TPSS run on Hf₈AlGe₃ in P422, no. 89 (remark: doubtful: it includes the strain energy of another functional's geometry) finished: energy of mixing ΔE_mix (reference states: Hf₂Ge and Hf₂Al, both in space group I4/mcm) = -11.50 meV per atom